| compound | space group | case | method | remark | result |
|---|---|---|---|---|---|
| rhombohedral Y8Si3Te3Se | R-3m | V(Y)^× (6-fold site), simulation box of 30 atoms | PBEsol | - | DOS within ~0.4 eV of E_F 0.507 states/eV per atom |
| monoclinic AgSbS2 | P2/c | (001) facet, 5.4 Å thick layer | PET-OMAD-S (machine-learned potential) | - | specific surface energy 0.22 J m-2 |
| trigonal Sc10As3Se3 | P31m | - | r2SCAN | - | cell parameter a 7.991 angstrom; lattice parameter c 5.572 angstrom |
| Pd2Te2SeS | P3m1 | sheet, 2 layers | rev-vdW-DF2 | - | computed band gap 0.00 eV |
| tetragonal Nb3Si2 | P4/mbm | - | r2SCAN-L | - | DOS within ~0.2 eV of E_F 0.634 states/eV per atom |
| cubic CrIrAl2 | Fm-3m | Cr(Ir)^×, 32-site supercell, all Δμ = 0 relative to the elemental phases | PBEsol | - | E_form 1.98 eV |
| orthorhombic Ta3Nb2Ge | Cmmm | - | PET-OMat-S (machine-learned potential) | - | isotropic aggregate V_S 2.071 km s⁻¹; Debye temperature from elastic constants 266.3 K |
| tetragonal NbOBr3 | P-42_1m | Se(Br) (1-fold site), substitution level 1/24 | r2SCAN+rVV10 | - | computed energy separation between the highest filled and lowest empty states 0.673 eV |
| orthorhombic Ti3Ga | Pmmn | (100) facet, 4.6 Å thick layer | HISS | - | computed band gap 0.00 eV |
| In2Ge | Fm-3m | - | PET-OMAD-S (machine-learned potential) | - | ΔE_f 0.11 eV/atom |
| tetragonal LaYAgZn | P4mm | - | PBEsol | - | DOS within ~0.4 eV of E_F 0.927 states/eV per atom |
| V3Mo | Fm-3m | (110) surface, 4.2 Å film | r2SCAN+SOC | - | work function Φ 4.66 eV |
| cubic Ni2Zn3Ge | Fd-3m | Mn(Ni), substitution level 1/8 | r2SCAN | - | cell parameter a 10.82 angstrom; average bond length at the dopant site (12 nearest neighbors) 2.616 angstrom; relative change in volume per atom 1.829 % |
| tetragonal RbMgSb | P4/nmm | (100) facet, 12.1 Å thick layer | HSE06 | - | average distance from each atom to its closest neighbor 3.125 angstrom; film thickness measured between the outermost atomic centers 10.10 angstrom; min. internuclear distance 2.765 angstrom |
| trigonal TaPtSSe3 | P3m1 | Se(S)^×, simulation box of 24 atoms | r2SCAN+rVV10 | - | DOS within ~0.4 eV of E_F 0.324 states/eV per atom |
| TiPdIn | P-62m | (10-10) surface, 17.6 Å film | PBEsol | - | specific surface energy 1.63 J m-2 |
| tetragonal Sc4Sb4Se3S | I4mm | - | HSE06 | doubtful: it includes the strain energy of another functional's geometry | ΔH_mix relative to ScSbS (P4/nmm) and ScSbSe (P4/nmm) 5.376 meV atom⁻¹ |
| LaPt2Ag3 | P6/mmm | - | r2SCAN+D3(BJ)+SOC | - | DOS within ~0.4 eV of E_F 0.337 states/eV per atom |
| trigonal BaGa2Ge2 | P-3m1 | - | r2SCAN | - | DOS within ~0.2 eV of E_F 0.175 states/eV per atom |
| trigonal W2Mo2S5Te3 | P3m1 | Nb(W) (next to 6 S), substitution level 1/6 | N12 | - | computed energy separation between the highest filled and lowest empty states 0.000 eV |
| tetragonal Ag2ZnAlTe4 | I-4 | In(Al), substitution level 1/4 | HSE06 | - | DOS within ~0.4 eV of E_F 0.472 states/eV per atom |
| monoclinic VPt3S4Se4 | Pm | - | rVV10 | - | volume per atom 20.3 Å³ per atom |
| tetragonal Au5Sn4 | I4/m | (110) facet, 14.4 Å thick layer | PBEsol | - | DOS within ~0.2 eV of E_F 0.418 states/eV per atom |
| rhombohedral TlCoB2O6 | R-3 | V(B)^×, simulation box of 30 atoms | r2SCAN+rVV10 | - | net spin magnetic moment per cell 3 Bohr magnetons; maximum spin magnetic moment on a single atom 0.508 Bohr magnetons |